crystal, symmetry, system, method, remark, result
Zn2SnO4, P4122, interstitial Zn, DFT-HSE06, further charges may be stable, charge-state transition level (2+/+) referenced to the VBM 3.21 eV; charge-state transition level (2+/+) under the CBM 0.11 eV; charge-state transition level (+/0) referenced to the VBM 3.29 eV; donor ionization energy (+/0) 0.03 eV
distorted perovskite HfCaS3, -, "vacancy on the S sublattice, Wyckoff site 4c, atomic coordinates 0.47, 0.25, 0.62", DD-RSH-CAM, further charges may be stable, charge-state transition level (2+/+) referenced to the VBM 2.37 eV; charge-state transition level (2+/+) under the CBM 0.21 eV